## (Ba, Nb):HfO2, antipolar orthorhombic Pbca, Ba/(all cations) = 3.12%, Nb/(all cations) = 6.25%, relaxed lattice parameters and positions (zero stress), one Hf29Nb2BaO64 SQS, no configurational averaging
r2SCAN+rVV10 results
volume per cation site: 33.22 Å³

## Lu-doped polar orthorhombic Hf0.5Zr0.5O2 (Pca2₁) with Lu on 6.25% of cation sites and charge-compensating vacancies on 1.56% of O sites, 0% biaxially strained (111) film, disorder represented by a single Hf15Zr15Lu2O63 SQS, concerted polarization flip along the tetragonal pathway
r2SCAN+rVV10 results
volume per cation site at the transition state: 33.64 Å³
calculated Eg (at the transition state): 4.19 eV

## Ca/Ge co-doped zinc-blende AlN (25% Ca and 25% Ge, as fractions of cation sites), relaxed lattice parameters and positions (zero stress), one Al24Ca12Ge12N48 SQS, no configurational averaging
r2SCAN+rVV10 results
volume per cation site: 24.22 Å³

## ZrO2, antipolar o-phase (Pbca), Ca on 3.12% of cation sites, 1.56% of O sites vacant for charge compensation and another 3.12% of O sites vacant without compensation, relaxed lattice parameters and positions (zero stress), one Zr31CaO61 SQS, no configurational averaging
r2SCAN+rVV10 results
volume per cation site: 33.67 Å³

## Li/Hf co-doped zinc-blende GaN (12.5% Li and 25% Hf, as fractions of cation sites), relaxed lattice parameters and positions (zero stress), one Ga30Hf12Li6N48 SQS, no configurational averaging
r2SCAN+rVV10 results
volume per cation site: 24.56 Å³

## zinc and molybdenum co-doped GaN, rocksalt phase, at 25% and 8.33% of the cation sites, respectively, relaxed lattice parameters and positions (zero stress), one Ga32Zn12Mo4N48 SQS, no configurational averaging
r2SCAN+rVV10 results
volume per cation site: 19.45 Å³

## Mg/Ti co-doped zinc-blende Al0.67Sc0.33N (4.17% Mg and 4.17% Ti, as fractions of cation sites), relaxed lattice parameters and positions (zero stress), one Al28Sc16Ti2Mg2N48 SQS, no configurational averaging
r2SCAN+rVV10 results
volume per cation site: 23.60 Å³

## cation-codoped polar orthorhombic HfO2 containing Y (6.25% of cation sites) and Nb (6.25% of cation sites), (001) epitaxial film, 0% biaxial strain, alloy modeled by one Hf28Y2Nb2O64 SQS, polarization reversal of 32 formula units along the lowest path found without constraints
r2SCAN+rVV10 results
volume per cation site at the transition state: 33.32 Å³
calculated Eg (at the transition state): 3.55 eV

## La/Ta co-doped orthorhombic Pbcn HfO2 with 6.25% La and 6.25% Ta on the cation sites, Hf28La2Ta2O64 SQS supercell, one configuration, matched to the polar phase's (001) plane at -2% biaxial strain, own lowest-energy orientation
r2SCAN+rVV10 results
volume per cation site: 36.19 Å³
mean in-plane stress (tensile positive): -2.0 GPa

## magnesium and molybdenum co-doped GaN, hexagonal BN-like polymorph with planarity enforced, 12.5% and 4.17% of cation sites respectively, relaxed lattice parameters and positions (zero stress), one Ga40Mg6Mo2N48 SQS, no configurational averaging
r2SCAN+rVV10 results
volume per cation site: 22.45 Å³
ratio of lattice constants c/a: 1.390

## polar orthorhombic Hf0.5Zr0.5O2 whose cation sites are 3.12% Al and 3.12% Sc, with 1.56% of the O sites vacant to compensate, stress-free, single Hf15Zr15AlScO63 special quasirandom structure, collective polarization reversal through the nonpolar tetragonal intermediate
r2SCAN+rVV10 results
volume per cation site at the transition state: 33.39 Å³
calculated Eg (at the transition state): 4.52 eV

## cation-codoped polar orthorhombic ZrO2 containing Ga (9.38% of cation sites) and V (9.38% of cation sites), relaxed lattice parameters and positions (zero stress), one Zr26Ga3V3O64 SQS, no configurational averaging
r2SCAN+rVV10 results
remark: the polar phase is strongly distorted
volume per cation site: 33.55 Å³
d_polar, anion average, referenced to fluorite sites: 0.179 Å

## hexagonal Al0.75Sc0.25N (layered, basal planes fixed flat) with site occupancies of 8.33% Ti (cation) and 8.33% C (anion), relaxed lattice parameters and positions (zero stress), one Al32Sc12Ti4C4N44 SQS, no configurational averaging
r2SCAN+rVV10 results
volume per cation site: 21.68 Å³
ratio of lattice constants c/a: 1.254

## cation-codoped polar orthorhombic Hf0.5Zr0.5O2 containing Al (6.25% of cation sites) and Ta (6.25% of cation sites), (001)-oriented film at -2% epitaxial strain, biaxial, one Hf14Zr14Al2Ta2O64 special quasirandom structure, uniform switching in which polar layers become spacers and vice versa
r2SCAN+rVV10 results
volume per cation site at the transition state: 32.15 Å³
calculated Eg (at the transition state): 4.23 eV

## layered hexagonal AlN doped with 4.17 cat% Sb, held flat, relaxed lattice parameters and positions (zero stress), one Al46Sb2N48 SQS, no configurational averaging
r2SCAN+rVV10 results
volume per cation site: 19.99 Å³
ratio of lattice constants c/a: 1.263

## thulium-doped HfO2, antipolar orthorhombic phase (Pbca), 12.5% of cation sites doped, 3.12% of oxygen sites vacant as compensation, relaxed lattice parameters and positions (zero stress), one Hf28Tm4O62 SQS, no configurational averaging
r2SCAN+rVV10 results
volume per cation site: 33.63 Å³

## barium-doped Hf0.5Zr0.5O2, antipolar orthorhombic phase (Pbca), 3.12% of cation sites doped, 1.56% of oxygen sites vacant as compensation, Zr16Hf15BaO63 SQS supercell, one configuration, matched to the polar phase's (001) plane at -3% biaxial strain, own lowest-energy orientation
r2SCAN+rVV10 results
volume per cation site: 33.20 Å³
mean in-plane stress (tensile positive): -3.7 GPa

## vacancy-compensated La-doped rocksalt Zn0.67Mg0.33O (La on 8.33% and vacancies on 4.17% of all cation sites), relaxed lattice parameters and positions (zero stress), one Zn26Mg16La4O48 SQS, no configurational averaging
r2SCAN+rVV10 results
volume per cation site: 20.50 Å³

## wurtzite-structure AlN with 6.25% cation-site occupancy by hafnium and 2.08% charge-compensating metal-site vacancies, Al44Hf3N48 SQS (one configuration), (0001) film strained biaxially by -3%, homogeneous +P to -P or reverse switching through the layered hexagonal structure
r2SCAN+rVV10 results
volume per cation site at the transition state: 18.86 Å³
lattice parameter ratio c/a of the transition-state structure: 1.543
calculated Eg (at the transition state): 3.30 eV

## zinc and zirconium co-doped Al0.75Sc0.25N, hexagonal BN-like polymorph with planarity enforced, 8.33% and 8.33% of cation sites respectively, relaxed lattice parameters and positions (zero stress), one Al28Sc12Zr4Zn4N48 SQS, no configurational averaging
r2SCAN+rVV10 results
volume per cation site: 22.39 Å³
ratio of lattice constants c/a: 1.263

## cation-codoped polar orthorhombic Hf0.5Zr0.5O2 containing Zn (3.12% of cation sites) and W (3.12% of cation sites), stress-free, one Hf15Zr15ZnWO64 SQS, most favourable unconstrained ferroelectric reversal path identified in a cell of 32 f.u.
r2SCAN+rVV10 results
volume per cation site at the transition state: 33.35 Å³
calculated Eg (at the transition state): 3.10 eV

## ZrO2 with the antipolar Pbca structure, film constrained in plane to the (011) net of the polar phase, biaxially strained by +2%, in its own energetically favored orientation
r2SCAN+rVV10 results
volume per cation site: 34.50 Å³
mean in-plane stress (tensile positive): 8.5 GPa

## Al0.75Sc0.25N:Hf,C (rock salt, Hf cation fraction 4.17%, C anion fraction 4.17%), relaxed lattice parameters and positions (zero stress), one Al34Sc12Hf2C2N46 SQS, no configurational averaging
r2SCAN+rVV10 results
volume per cation site: 18.62 Å³

## Sr-doped polar orthorhombic Hf0.5Zr0.5O2 (Pca2₁) with Sr on 3.12% of cation sites and charge-compensating vacancies on 1.56% of O sites, (001)-oriented film at 0% epitaxial strain, biaxial, one Zr16Hf15SrO63 special quasirandom structure, uniform switching in which polar layers become spacers and vice versa
r2SCAN+rVV10 results
volume per cation site at the transition state: 33.85 Å³
calculated Eg (at the transition state): 4.28 eV

## Hf0.5Zr0.5O2 in the tetragonal P42/nmc phase with 3.12% anion-site N substitution and compensating vacancies on 1.56% of the O sites, Hf16Zr16O61N2 SQS supercell, one configuration, matched to the polar phase's (111) plane at +2% biaxial strain, own lowest-energy orientation
r2SCAN+rVV10 results
remark: the tetragonal cell is distorted, and is tetragonal only on average
volume per cation site: 33.88 Å³
mean in-plane stress (tensile positive): 3.2 GPa

## La-doped polar orthorhombic HfO2 (Pca2₁) with La on 6.25% of cation sites and charge-compensating vacancies on 1.56% of O sites, -3% biaxially strained (001) film, disorder represented by a single Hf30La2O63 SQS, concerted polarization flip along the tetragonal pathway
r2SCAN+rVV10 results
remark: the tetragonal structure is distorted
volume per cation site at the transition state: 32.56 Å³
calculated Eg (at the transition state): 4.54 eV

## Mg-doped rocksalt ZnS with 41.7% of the cation sites substituted, relaxed lattice parameters and positions (zero stress), one Zn28Mg20S48 SQS, no configurational averaging
r2SCAN+rVV10 results
volume per cation site: 33.31 Å³

## AlN (wurtzite), Zn content 16.7% and Si content 16.7% of cation sites, Al32Zn8Si8N48 SQS (one configuration), (0001) film strained biaxially by -1%, homogeneous +P to -P or reverse switching through the layered hexagonal structure
r2SCAN+rVV10 results
volume per cation site at the transition state: 19.34 Å³
lattice parameter ratio c/a of the transition-state structure: 1.548
calculated Eg (at the transition state): 3.13 eV

## tetragonal (P42/nmc) ZrO2 with Sc on 3.12% of the cation sites and H on 1.56% of the anion sites, stress-free, one quasi-random Zr31ScO63H cell
r2SCAN+rVV10 results
volume per cation site: 33.49 Å³

## P-doped wurtzite AlN (4.17% anion substitution), stress-free conditions, Al48P2N46 computational cell, concerted polarization reversal of the whole cell via the layered hexagonal geometry
r2SCAN+rVV10 results
volume per cation site at the transition state: 20.13 Å³
lattice parameter ratio c/a of the transition-state structure: 1.279
calculated Eg (at the transition state): 3.44 eV

## GaN (wurtzite), Mg content 8.33% and Hf content 8.33% of cation sites, Ga40Mg4Hf4N48 SQS (one configuration), (0001) film strained biaxially by 0%, homogeneous +P to -P or reverse switching through the layered hexagonal structure
r2SCAN+rVV10 results
volume per cation site at the transition state: 22.38 Å³
lattice parameter ratio c/a of the transition-state structure: 1.536
calculated Eg (at the transition state): 2.05 eV

## polar orthorhombic (Pca21) Hf0.5Zr0.5O2 with Na on 6.25% of the cation sites and compensating vacancies on 4.69% of the O sites, stress-free, one quasi-random Hf15Zr15Na2O61 cell
r2SCAN+rVV10 results
volume per cation site: 33.64 Å³
d_polar, anion average, referenced to fluorite sites: 0.224 Å